Computed values

intermetallic Zr6InSn (P-6m2) | r²SCAN | bulk modulus B: 103 GPa